According to PBEsol, a Si interstitial in monoclinic hafnium dioxide (in the lowest-lying minimum on its diffusion path) (remark: not checked against measurements) has a min eig(P_ij), elastic dipole tensor, q = +4, E_F − E_VBM = 0 (positive for expansion) of -1.2 eV, a middle eigenvalue of the elastic dipole tensor, charge state +4, E_F at the valence band maximum (positive for lattice expansion) of 8.1 eV and a largest elastic dipole eigenvalue at charge +4, Fermi energy at the valence-band maximum (positive if the lattice expands) of 22.6 eV.

According to r2SCAN, P replacing C adjacent to F replacing C in 4H-carborundum in P63mc, No. 186 (charge-state-specific ground-state geometry) (remark: not checked against measurements) has a lowest eigenvalue of the elastic dipole tensor in charge state 0 (positive for lattice expansion) of 3.3 eV, a median of the three elastic dipole tensor eigenvalues for the defect with charge 0 (positive when the crystal tends to expand) of 22.0 eV and a P_1 in the 0 charge state (elastic dipole principal values ordered P_1 ≥ P_2 ≥ P_3, positive for dilatation of the crystal) of 48.1 eV.

According to r2SCAN, a N interstitial in diamond cubic elemental silicon in Fd-3m, No. 227 (charge-state-specific ground-state geometry) has a min eig(P_ij), elastic dipole tensor, q = +1, E_F − E_VBM = 0 (positive for expansion) of -8.2 eV, a middle eigenvalue of the elastic dipole tensor, charge state +1, E_F at the valence band maximum (positive for lattice expansion) of 6.0 eV and a largest elastic dipole eigenvalue at charge +1, Fermi energy at the valence-band maximum (positive if the lattice expands) of 13.6 eV.

At the HSE06 level, a Mn interstitial in wurtzite aluminium nitride (in the lowest-lying minimum on its diffusion path) (remark: the supercell may bias an open shell's anisotropy; not checked against measurements) shows a min eig(P_ij), elastic dipole tensor, q = +2, E_F − E_VBM = 0 (positive for expansion) of 10.2 eV, a middle eigenvalue of the elastic dipole tensor, charge state +2, E_F at the valence band maximum (positive for lattice expansion) of 12.0 eV and a largest elastic dipole eigenvalue at charge +2, Fermi energy at the valence-band maximum (positive if the lattice expands) of 29.8 eV.